DFT results

PbLa2Nb2O9 [No. 139] | vdW-DF-C09 | computed band gap 1.37 eV
K2PbAs2 [No. 72] | DD-r2SCANH | computed band gap 1.29 eV
GaVO4 [No. 63] | DD-RSH-CAM | computed band gap 6.37 eV
Yb2Eu2Bi2O [No. 139], +1.5% (001) biaxial strain | GGA-PBEsol (remark: 4f levels left out) | computed band gap 0.00 eV
Sn3Si2GeN8 [Cm], at 10 GPa | HSE06 hybrid DFT | computed band gap 2.66 eV
C8H6Te2 [No. 14], pressure: 0.5 GPa | PBE0-1/3 | computed band gap 3.88 eV
PbSn4ZnSe6 [No. 10] | DFT-LDA | computed band gap 0.00 eV
TiSn3S7Se [No. 160] | GW (G0W0 from HSE06) | computed band gap 1.53 eV
Mg2Nb2O7 [C2/m] | DD-r2SCANH | computed band gap 6.19 eV
Sc4RuCo3 [P4/mmm] | HSE06 hybrid DFT | computed band gap 0.00 eV
Cr3Hf2Ta3C8 [No. 10], uniaxial strain ε = +3% along [001] | GGA-PBEsol | computed band gap 0.00 eV
ZnSnSeTe [No. 38] | rVV10 | computed band gap 0.00 eV
C18H10Cl2O2Te2 [No. 2] | HSE06+D3(BJ) | computed band gap 1.47 eV
Ta2GaC MAX phase [No. 194], uniaxial strain ε = +2.25% along [1-100] | r2SCAN-L | computed band gap 0.00 eV
KNbS3 [No. 221] | HSE06 hybrid DFT | computed band gap 0.00 eV
BiSe2 [No. 12], -0.75% (001) biaxial strain | HSE06+D3(BJ) | computed band gap 1.24 eV
Ti6O [No. 162], -3.6% (11-20) biaxial strain | r2SCAN meta-GGA | computed band gap 0.00 eV
Sr2YO3 [No. 164], P3m1 atomic arrangement with 33% mixed pairs | HISS+SOC | computed band gap 0.00 eV
AgAl6Sn [No. 123] | DFT-LDA | computed band gap 0.00 eV
Ba2SrCaS4 [No. 10] | DFT-LDA | computed band gap 1.95 eV
C16H10ZnN4O2 [No. 2], pressure: 4 GPa | PBE0 | computed band gap 3.89 eV
Au8Zn2Sn [C2/m] | r2SCAN meta-GGA | computed band gap 0.00 eV
Zr2IrNi3Si4 [No. 115], +0.5% (001) biaxial strain | rVV10 | computed band gap 0.00 eV
Na2InGaTe4 [No. 38] | HSE06 hybrid DFT | computed band gap 1.21 eV
BaCa2Cu2Al2 [No. 166] | optPBE-vdW | computed band gap 0.00 eV
AuCu3-type GdSn3 | DFT-LDA (remark: not the ground state) | computed band gap 0.00 eV
CdZnSi2O6 [No. 156] | mBJ | computed band gap 1.52 eV
PbCd5Se4Te2 [No. 156] | HSE06 hybrid DFT | computed band gap 1.10 eV
CdZn4O5 [I4/mmm], +2% biaxial strain in the (001) plane | SCAN+rVV10 | computed band gap 0.56 eV
C10H5F5Fe [No. 11], pressure: 3 GPa | SOGGA11-X | computed band gap 7.10 eV
Sn3SiS4Se4 [No. 10] | HSE06+D3(BJ) | computed band gap 1.37 eV
InScB2N4 [No. 121] | DD-r2SCANH | computed band gap 3.44 eV